Computed values

With r2SCAN meta-GGA, we obtain for a neutral silver vacancy defect (5-fold site) in tetragonal Sr2Ag3In4Sn (P-4m2) (30 atoms/cell) a mean outward shift of the defect site's first shell of neighbours of -0.132 Å and a largest shift of a host atom of 0.214 Å.

Calculations on a neutral tellurium antisite on the selenium site in trigonal Cd6S2Se3Te (P31m) (36 atoms/cell) with r2SCAN meta-GGA yield a mean outward shift of the defect site's first shell of neighbours of 0.133 Å and a largest shift of a host atom of 0.164 Å.

With r2SCAN meta-GGA, we obtain for a neutral aluminum antisite on the scandium site in trigonal Sc3AgAl3Ge2 (P31m) (27 atoms/cell) a mean outward shift of the defect site's first shell of neighbours of -0.025 Å and a largest shift of a host atom of 0.428 Å.

Calculations on a neutral tin vacancy defect in cubic Ti6PdSn (Pm-3) (32 atoms/cell) with r2SCAN meta-GGA yield a mean outward shift of the defect site's first shell of neighbours of -0.021 Å and a largest shift of a host atom of 0.021 Å.